Calculated properties

1. wurtzite MgTe, +0.5% isotropic strain within the (0001) plane: GGA-PBEsol mean electronic relative permittivity 5.565, long-wavelength refractive index (mean over directions) 2.359, birefringence (extraordinary less ordinary index) 0.025
2. rock-salt PbTe in Fm-3m, +2% biaxial strain in the (001) plane, other dimensions held: GGA-PBEsol (remark: doubtful) mean electronic relative permittivity 28.41, long-wavelength refractive index (mean over directions) 5.330 [measured: unstrained PbTe (Fm-3m): electronic permittivity = 32.8, refractive index = 5.5 (infrared, over 3.5-40 um)]